Calculated properties

Compound	Symmetry	Case	Theory	Result
HfTiBr₅Cl₃	P1	-3% (001) biaxial strain	PET-OMAD-S+D3(BJ) (machine-learned potential)	energy relative to the unstrained cell 6.263 meV/atom; mean in-plane stress, positive in tension -1.333 GPa
calcium manganese oxide (Ca₄Mn₉O₁₇)	C2	-	PBE+U	energy of formation -2.4 eV per atom
HfTeF2	P4/mmm	-	MS2	volume 23 Å³ per atom
gold aluminum oxide (AuAlO₂)	P4/mmm	-	vdW-DF2	mean Fermi velocity 1.850 10⁵ m/s